Simulation summary

Ag2TiWS6 (silver titanium tungsten sulfide) in R3, rhombohedral was studied in PBE, where its atomic volume equals 19.9 Å^3/atom.